Within r²SCAN+rVV10, a vacuum-separated HfO$_{2}$ (100) slab containing 6 cation planes and constructed from the antipolar orthorhombic structure (space group Pbca) (indexed on a 10.0 × 5.2 × 5.0 Å cell, with 1 × (O replaced by 2 Cl) on each face per 26 Å² cell) (remark: not checked against measurements) is found to have a change from the bulk in the spacing between cation layers 1 and 2 (counted from the surface, mean of both faces) of 0.6 %, a change from the bulk in the spacing between cation layers 2 and 3 (counted from the surface, mean of both faces) of 0.1 % and a change from the bulk in the spacing between cation layers 3 and 4 (counted from the surface, mean of both faces) of 0.1 %.
a free-standing rock-salt (Fm-3m) MgO(110) slab with 3 cation layers (bare) was studied in r²SCAN+rVV10 (remark: not checked against measurements; the k-mesh can miss a band edge), where its electron affinity (from the bulk band edge, mean of both faces) equals -0.84 eV.
The Au$_\text{Si}$-C$_\text{Si}$ associate in c-Si (charge 0, Cs but nearly C3v symmetry, local vibrational mode: the highest of 2) was studied in HSE06 at r²SCAN's lattice, where its harmonic wavenumber (64-site cell, one k-point) equals 673 cm-1.
the gas-phase dissociation WOCl4(OMe2)⁺ → WOCl3(OMe2) + Cl⁺ was studied in ωB97M-V//ωB97X-D3(BJ) (remark: not checked against measurements), where its dissociation energy at 0 K equals 5.63 eV.